Computed values

When Fe on Si's site at the Si core of the basal 30° Shockley partial in SiC (P63mc) (4H polytype, Burgers vector 1/3⟨1-100⟩, line along ⟨11-20⟩, glide plane (0001), core structure: glide set, with its core atoms paired along the line, one defect per 12.3 Å of line) is calculated with HSE06 on r²SCAN geometries (remark: the same calculation in r2SCAN missed its lab check in Si), the binding energy to the dislocation (positive = attractive) for a mid-gap Fermi level, charge state 0 at the core and -1 in the bulk is 1.04 eV, the E_b to the dislocation (q = +1, E_b > 0 attractive) is 2.20 eV, the E_b to the dislocation (q = 0, E_b > 0 attractive) is 1.73 eV, the E_b to the dislocation (q = -1, E_b > 0 attractive) is 0.48 eV and the E_b to the dislocation (q = -2, E_b > 0 attractive) is 0.73 eV.